* gas-phase protonolysis TS for GeHF3 + HF → GeF4 + H2, on the S = 0 spin surface: ωB97X-D3(BJ) forming H–H bond length 0.98 angstrom, Mayer bond order (MBO) of the H–H bond being formed 0.45
* transition state of the gas-phase protolysis TaH2Cp2I + HI → TaHCp2I2 + H2, on the S = 0 spin surface: ωB97X-D3(BJ) forming H–H bond length 0.78 angstrom, Mayer bond order (MBO) of the H–H bond being formed 0.84
* protonolysis reaction IrH2F4(g) + H2(g) → IrH3F3(g) + HF(g): ωB97X-D3(BJ) bond length r(H–H) for the reacting bond of reactant 2 0.76 angstrom, Mayer bond order of the reacting H–H bond in the second reactant 1.00